crystal; case; functional; remark; result
one additional O atom incorporated in an amorphous W2C matrix; highest transition state along the easiest infinite diffusion path in a single cell, W neighbor distances 1.91/1.93/1.96 Å, no ZPVE; RPBE on rescaled r²SCAN geometries; "not checked against measurements; for H in metallic glasses such barriers are mostly above the measured ones; a learned potential made the glass"; "activation energy Q_p for permeation from gaseous triplet O2 on a per-atom basis 1.04 eV; activation energy for diffusion Q_d 2.81 eV"
one additional F atom incorporated in an amorphous Mo2C matrix; in one cell, at the highest saddle of the easiest endless path, with nearby atoms Mo 2.09, Mo 2.16, Mo 2.20, Mo 2.44, Mo 2.55 Å away, without zero-point energy; PBEsol on rescaled r²SCAN geometries; "not checked against measurements; for H in metallic glasses such barriers are mostly above the measured ones; a learned potential made the glass"; "permeation activation energy E_P per atom with respect to F2 gas 0.53 eV; activation energy for diffusion Q_d 2.31 eV"
one additional O atom incorporated in an amorphous W4N matrix; highest transition state along the easiest infinite diffusion path in a single cell, W neighbor distances 1.91/1.99/2.04 Å, no ZPVE; RPBE on rescaled r²SCAN geometries; "not checked against measurements; for H in metallic glasses such barriers are mostly above the measured ones; a learned potential made the glass"; "activation energy Q_p for permeation from gaseous triplet O2 on a per-atom basis -0.12 eV; activation energy for diffusion Q_d 2.26 eV"
an extra O atom in amorphous TiSi; in one cell, at the highest saddle of the easiest endless path, with nearby atoms Si 1.71, Ti 1.95, Ti 2.25, Ti 2.26, Ti 2.47 Å away, without zero-point energy; r2SCAN meta-GGA; "not checked against measurements; for H in metallic glasses such barriers are mostly above the measured ones; a learned potential made the glass"; "activation energy Q_p for permeation from gaseous triplet O2 on a per-atom basis -1.97 eV; activation energy for diffusion Q_d 2.10 eV"
one additional Cl atom incorporated in an amorphous Ti42Si8N50 matrix; in one cell, at the highest saddle of the easiest endless path, with nearby atoms Ti 2.24, Ti 2.37, Si 2.44, Ti 2.47, N 2.57 Å away, without zero-point energy; RPBE on rescaled r²SCAN geometries; "not checked against measurements; for H in metallic glasses such barriers are mostly above the measured ones; a learned potential made the glass"; permeation activation energy E_P per atom with respect to Cl2 gas 2.56 eV
one additional F atom incorporated in an amorphous TaN matrix; in one cell, at the highest saddle of the easiest endless path, with nearby atoms Ta 2.07, N 2.21, N 2.22, N 2.22, Ta 2.22 Å away, without zero-point energy; RPBE on rescaled r²SCAN geometries; "not checked against measurements; an unconverged hop may be higher; for H in metallic glasses such barriers are mostly above the measured ones; a learned potential made the glass"; "permeation activation energy E_P per atom with respect to F2 gas -0.60 eV; activation energy for diffusion Q_d 2.80 eV"